Calculated properties

Al2CuPt3 in P3m1, constrained to the Ni3CuAl2 lattice
functional: r2SCAN meta-GGA
average nearest-neighbour interatomic distance: 2.397 angstrom
average distance from the Pt site to its 12 nearest neighbors: 2.596 angstrom

scheelite-type CaO4W, +2.25% [110]/[001] shear strain
functional: r2SCAN meta-GGA
average nearest-neighbour interatomic distance: 1.902 angstrom
smallest first-neighbour distance of oxygen: 1.797 angstrom
longest O bond length in the first coordination shell: 1.800 angstrom

Pt3S8Sn in C2/m, +2.4% biaxial (100) strain at constant perpendicular cell length
functional: r2SCAN+rVV10
average nearest-neighbour interatomic distance: 2.428 angstrom
smallest first-neighbour distance of platinum: 2.408 angstrom
longest Pt bond length in the first coordination shell: 2.422 angstrom

CoFe6Ni in Cmmm, +2.25% [010]/[100] shear strain
functional: r2SCAN meta-GGA
average nearest-neighbour interatomic distance: 2.435 angstrom
smallest first-neighbour distance of iron: 2.431 angstrom
longest Fe bond length in the first coordination shell: 2.491 angstrom

Cu2Pt6Zn in Fmmm, constrained to the Au6Cu2Zn lattice
functional: r2SCAN meta-GGA
average nearest-neighbour interatomic distance: 2.700 angstrom
average distance from the Pt site to its 12 nearest neighbors: 2.841 angstrom

C3Hf3NNb in Amm2, constrained to the Hf3ZrC3N lattice
functional: r2SCAN meta-GGA
average nearest-neighbour interatomic distance: 2.280 angstrom
average distance from the Nb site to its 6 nearest neighbors: 2.298 angstrom

Bi2Si3O9 in P63/m, +1.5% biaxial strain in the (10-10) plane, other dimensions held
functional: r2SCAN meta-GGA
average nearest-neighbour interatomic distance: 1.698 angstrom
smallest first-neighbour distance of bismuth: 2.149 angstrom
longest Bi bond length in the first coordination shell: 2.160 angstrom

Cu2MnSn in Fm-3m, noncollinear tetrahedral spin configuration
functional: DFT (PBEsol)
average nearest-neighbour interatomic distance: 2.653 angstrom

Ruddlesden–Popper O7Ru2Sr3 in I4/mmm, -2.4% biaxial (001) strain at constant perpendicular cell length
functional: r2SCAN meta-GGA
average nearest-neighbour interatomic distance: 2.091 angstrom
smallest first-neighbour distance of oxygen: 1.925 angstrom
longest O bond length in the first coordination shell: 2.002 angstrom

CoFe in Pnma, constrained to the CoRh lattice
functional: r2SCAN meta-GGA
average nearest-neighbour interatomic distance: 2.466 angstrom
average distance from the Fe site to its 12 nearest neighbors: 2.629 angstrom

Li2S4ScY in P2/m, constrained to the Li2YScSe4 lattice
functional: DFT (PBEsol)
average nearest-neighbour interatomic distance: 2.703 angstrom
average distance from the S site to its 6 nearest neighbors: 2.765 angstrom

Ru2TaZr in P4/mmm, +2.4% [100] uniaxial strain, lateral dimensions fixed
functional: r2SCAN meta-GGA
average nearest-neighbour interatomic distance: 2.771 angstrom
smallest first-neighbour distance of ruthenium: 2.738 angstrom
longest Ru bond length in the first coordination shell: 3.543 angstrom

CrIr2Ru in P4/mmm, constrained to the NbRuIr2 lattice
functional: r2SCAN meta-GGA
remark: doubtful
average nearest-neighbour interatomic distance: 2.747 angstrom
average distance from the Cr site to its 12 nearest neighbors: 2.753 angstrom

Rb2KHg3Bi2 in R-3m, on the lattice of Rb2KAu3Bi2
functional: r2SCAN meta-GGA
average nearest-neighbour interatomic distance: 3.240 angstrom
average distance from the Hg site to its 2 nearest neighbors: 3.074 angstrom

F6InTi in R-3m
functional: DFT (PBEsol)
average nearest-neighbour interatomic distance: 1.956 angstrom
average distance from the Ti site to its 6 nearest neighbors: 1.870 angstrom

Cd3Al2S5Se in R3, on the lattice of Zn3Al2S5Se
functional: HSE06 hybrid DFT
average nearest-neighbour interatomic distance: 2.307 angstrom
average distance from the Cd site to its 4 nearest neighbors: 2.482 angstrom